First-principles data

Ba2CuO4 (I4/mmm) / r²SCAN / axial strain εa (%) at a volume strain of 1% 0.31 / Δc/c (%) per 1% ΔV/V 0.38
YbCuBi (P63mc) / r²SCAN / axial strain εa (%) at a volume strain of 1% 0.20 / Δc/c (%) per 1% ΔV/V 0.59
YAgW2O8 (C2/m) / r²SCAN / axial strain εa (%) at a volume strain of 1% 0.40 / percentage b-axis strain at 1% volumetric strain 0.36 / Δc/c (%) per 1% ΔV/V 0.37
HoTiSi (P4/nmm) / r²SCAN / axial strain εa (%) at a volume strain of 1% 0.33 / Δc/c (%) per 1% ΔV/V 0.34
Cs3MnH5 (I4/mcm) / r²SCAN / axial strain εa (%) at a volume strain of 1% 0.38 / Δc/c (%) per 1% ΔV/V 0.24
CaBi2O6 (P-31m) / r²SCAN / axial strain εa (%) at a volume strain of 1% 0.14 / Δc/c (%) per 1% ΔV/V 0.72
Zr3Fe (C2/m) / r²SCAN / axial strain εa (%) at a volume strain of 1% 0.35 / percentage b-axis strain at 1% volumetric strain 0.36 / Δc/c (%) per 1% ΔV/V 0.29
BaNiF4 (Cmc21) / r2SCAN+U / axial strain εa (%) at a volume strain of 1% 0.11 / percentage b-axis strain at 1% volumetric strain 0.55 / Δc/c (%) per 1% ΔV/V 0.34
tetragonal BaTiO3 (P4mm) / r²SCAN / axial strain εa (%) at a volume strain of 1% 0.12 / Δc/c (%) per 1% ΔV/V 0.77
BiBO3 (P21/c) / r²SCAN / axial strain εa (%) at a volume strain of 1% 0.25 / percentage b-axis strain at 1% volumetric strain 0.24 / Δc/c (%) per 1% ΔV/V 0.42
Ca3SbAs (Pmmn) / r2SCAN+rVV10 / axial strain εa (%) at a volume strain of 1% 0.22 / percentage b-axis strain at 1% volumetric strain 0.42 / Δc/c (%) per 1% ΔV/V 0.36
CeSc3(BO3)4 (R32) / r2SCAN+U / axial strain εa (%) at a volume strain of 1% 0.20 / Δc/c (%) per 1% ΔV/V 0.61